Crystal; System; Functional; Remark; Result
organosilicate glass (SiCOH) with CH2 as a quarter of its bridges (modelled as Si32C16O48H32); one He atom, at one cell's bottleneck, in a ring of 7 Si, 1 C and 6 O atoms, centred 2.03 Å from the nearest atom of the undisturbed glass, closest contact He to O 2.25 Å; transition-state theory on r2SCAN+rVV10; "not checked against measurements; the glass is a bond-switching model; uncertain by an order of magnitude or more; a real film may be far more permeable"; "cell-specific log10 permeability (mol/(m s Pa), dilute gas, T = 25 °C) -19.4; cell-specific log10 permeability (mol/(m s Pa), dilute gas, T = 200 °C) -17.1; cell-specific log10 permeability (mol/(m s Pa), dilute gas, T = 400 °C) -15.9"
non-crystalline Si2N2O; one He atom; transition-state theory on r2SCAN+rVV10; "not checked against measurements; a learned potential made the glass; uncertain by an order of magnitude or more; a real film may be far more permeable"; "log10 of the permeability coefficient in mol/(m·s·Pa) at infinite dilution and 25 °C, median over 5 simulation cells -29.6; log10 of the permeability coefficient in mol/(m·s·Pa) at infinite dilution and 200 °C, median over 5 simulation cells -23.6; log10 of the permeability coefficient in mol/(m·s·Pa) at infinite dilution and 400 °C, median over 5 simulation cells -20.5; log10 of the permeability coefficient in mol/(m·s·Pa) at infinite dilution and 900 °C, median over 5 simulation cells -17.4"